[PBEsol ΔSCF on r2SCAN+rVV10 geometries] pristine monoclinic HfO2(001), surface Hf atom (bonded to 6 O; 0.8 Å below the adsorbate-free surface's top heavy atom) beside intact adsorbed CO, coverage 0.95 per nm² (remark: its lab check passed, but had no case like this; the surface is metastable, as it has a lower form; its calibration, in a metal, may not carry over; a bond of the surface opens; less sure for a transition metal in a compound): BE(Hf 4f7/2) relative to E_vac of the surface prior to adsorption (single-line experimental calibration) = 21.95 eV